* HfZr₂NbO₈ [No. 82]: DFT (PBE) energy of formation -3.16 eV per atom